Computed values

VMoPt4Si6 [Pm] was studied in DFT (r2SCAN), where its N(E) within ~0.4 eV of E_F equals 0.214 states/eV per atom.
Within vdW-DF-C09, YCu4Al2 [I4/mmm] is found to have a N(E) within ~0.4 eV of E_F of 0.364 states/eV per atom.
The V_{Cu} (q = 0) defect in rhombohedral LaCuO3 (supercell of 40 atoms) was studied in vdW-DF, where its N(E) within ~0.4 eV of E_F equals 0.328 states/eV per atom.
La5Ru2Zn [Fmmm] was studied in DFT (PBEsol) (remark: doubtful: it relaxed to a cell whose proportions differ from the given one's by over 8%), where its N(E) within ~0.4 eV of E_F equals 0.971 states/eV per atom.
Within vdW-DF-cx, the Y_{Pt} (q = 0) defect (site 4 of 4) in CaY3Pt8 [P3m1] (supercell of 36 atoms) is found to have a N(E) within ~0.4 eV of E_F of 0.584 states/eV per atom.
Within HSE12, C15 Laves phase TaV2 is found to have a N(E) within ~0.4 eV of E_F of 1.026 states/eV per atom.
FeCoNiAl [F-43m] was studied in DFT (r2SCAN), where its N(E) within ~0.4 eV of E_F equals 0.611 states/eV per atom, its spin polarization near E_F equals -55.53 % and its largest single-site spin moment (m_max) equals 3.180 μ_B.
Within r²SCAN+rVV10, Sb substituting for Ir in LaIrSiN [P4/nmm] (1 in 8) is found to have a N(E) within ~0.4 eV of E_F of 0.302 states/eV per atom.
Within DFT (r2SCAN), the Co_{Mn} defect (next to 2 Fe and 6 Mn) in Mn3Fe4 [Fmm2] (8.33% Co-doped) (remark: doubtful) is found to have a N(E) within ~0.4 eV of E_F of 0.774 states/eV per atom, a spin polarization near E_F of 18.36 %, a total magnetization of the cell of 49.75 μ_B and a largest single-site spin moment (m_max) of 2.910 μ_B.
VIn31 [I4/mmm] was studied in DFT (r2SCAN), where its N(E) within ~0.4 eV of E_F equals 0.450 states/eV per atom, its spin polarization near E_F equals 7.36 % and its largest single-site spin moment (m_max) equals 3.163 μ_B.
Sc5ZrP6 [C2/m] was studied in MN12-L (remark: doubtful), where its N(E) within ~0.4 eV of E_F equals 0.186 states/eV per atom.
The Ca_{i} (q = 0) defect in CaMg8Al4 [C2/m] (supercell of 26 atoms) was studied in DFT (LDA), where its N(E) within ~0.4 eV of E_F equals 0.418 states/eV per atom.